Calculated properties

formula, system, theory, result
gaseous CF3CHO, name: trifluoroacetaldehyde, ωB97X-D3(BJ), ZPVE 0.914 eV; lowest harmonic wavenumber ν̃_min 65 cm-1; highest harmonic frequency 3006 cm-1
gaseous WO2Cl2⁻, "doublet, anion of: dichlorodioxotungsten", ωB97X-D3(BJ), ZPVE 0.222 eV; lowest harmonic wavenumber ν̃_min 128 cm-1; highest harmonic frequency 1016 cm-1
gaseous AlHEt2⁺, "doublet, cation of: diethylhydridoaluminium", ωB97X-D3(BJ), ZPVE 3.654 eV
gaseous YH2(OH)⁺, "doublet, rearranged, cation of: dihydrido(hydroxo)yttrium", ωB97X-D3(BJ), ZPVE 0.711 eV; lowest harmonic wavenumber ν̃_min 151 cm-1; highest harmonic frequency 4281 cm-1